Computed values

At the r2SCAN level, an O atom (bonded to 2 In and 1 Ga; to 1 In and 2 Ga without the defect; 3.20 Å from the defect) at an O vacancy holding one H (charge -1; as H on metal; the missing O was bonded to 3 Ga; nearest metals Ga at 1.6 Å, Ga at 2.1 Å, Ga at 2.9 Å, In at 3.1 Å and In at 3.4 Å) in a-In-Ga-O (cation ratio In:Ga = 1:2) (remark: such values missed their lab check; a learned potential made the glass; metals trap two of the electrons, and in HSE06 such forms are almost never as stable as charge +1; includes a lasting rearrangement of the glass; the sign means little, as η is near 1) shows a C_Q (e²qQ/h) of ¹⁷O of -4.97 MHz and a η (EFG) of 0.90.